Calculated properties

Q: What does r2SCAN+rVV10 give for the interface between Pd(111) and W-terminated CuAl2-type W2B(001) (remark: this method failed its lab check)?
A: The work of separation is 5.67 J/m², the work of adhesion (at most twice the metal's surface energy) is 3.78 J/m² and the contact angle is 0 degrees.

Q: What does r2SCAN+rVV10 give for Cmce CoGe2(201) on R-3m Ba3As2O8(01-12) (remark: this method failed a lab check: work of separation)?
A: The work of separation is 0.60 J/m².

Q: What does r2SCAN+rVV10 give for hexagonal WN(0001) on a ferroelectric orthorhombic ZrO2(210) substrate (remark: this method failed a lab check: work of separation)?
A: The work of separation is 2.29 J/m².

Q: What does r2SCAN+rVV10 give for orthorhombic LaRh(010) on a cubic TaN(100) substrate?
A: The work of separation is 1.48 J/m², the shortest distance across is 2.06 Å and the contact potential is -0.38 eV.